Calculated properties

## RbSnS$_{2}$F in No. 11
WC results
V/N: 23.8 Å³ per atom

## W$_{3}$VCN in No. 44, under biaxial strain of -1.5% in the (010) plane
r2SCAN meta-GGA results
V/N: 11.5 Å³ per atom